hydroxylated monoclinic HfO2(-111), with 2.3 terminal OH, 2.3 bridging OH and 2.3 H2O per nm², surface O atom (bonded to 2 Hf, and to Hf of the adsorbate; 1.0 Å below the adsorbate-free surface's top heavy atom) beside reacted Hf(NMe2)4 (split into C6H19HfN3 (with H from the slab, on Hf and O) and C2H7N (with H from the slab, with no bond to the surface)), coverage 0.76 per nm² by PBEsol ΔSCF on r2SCAN+rVV10 geometries (remark: its lab check passed, but had no case like this; other products may be lower) → core-level O 1s binding energy (from the vacuum level of the adsorbate-free surface, calibrated to one measured line) 534.78 eV, core-level O 1s binding-energy shift (relative to the substrate's own line) -0.11 eV